First-principles data

formula & system & method & remark & result \\
\hline
CH3 adsorbed on Si-terminated CoSi2(111) precovered with 5.4 CH3 per nm² & 1.12 nm² cell & rev-vdW-DF2 & the surface itself rearranges; the layer rearranges into a lower form than its reference & minimum bond length from adsorbed-species carbon to surface silicon 1.90 Å; carbon–hydrogen bond length in the adsorbate 1.10 Å \\
CHC adsorbed on Si-terminated NbSi2(10-12) precovered with 11.7 Si per nm² & 1.53 nm² cell & rev-vdW-DF2 & the surface itself rearranges; the layer has a lower arrangement that the search missed & minimum bond length from adsorbed-species carbon to surface silicon 1.93 Å; C-C bond length of the adsorbed species 1.55 Å; carbon–hydrogen bond length in the adsorbate 1.11 Å \\
CH3CHCH3 adsorbed on Ni/Si-terminated NiSi(010) (axes b < a < c) & - & rev-vdW-DF2 & - & minimum bond length from adsorbed-species carbon to surface silicon 1.94 Å; C-C bond length of the adsorbed species 1.53 Å \\
CH adsorbed on Si-terminated NiSi2(111) precovered with 15.6 Si per nm² & 1.15 nm² cell & rev-vdW-DF2 & the surface itself rearranges; an adsorbed state may be short-lived & minimum bond length from adsorbed-species carbon to surface silicon 1.86 Å; carbon–hydrogen bond length in the adsorbate 1.10 Å \\
cyclo[C(CH)CHCHCHCH]* on Si-terminated HfSi(210) (b < c < a setting) & - & rev-vdW-DF2 & - & minimum bond length from adsorbed-species carbon to surface silicon 1.89 Å; minimum bond length from adsorbed-species carbon to surface hafnium 2.31 Å; minimum bond length from adsorbed-species hydrogen to surface hafnium 2.20 Å; longest carbon-carbon bond length in the adsorbate 1.45 Å \\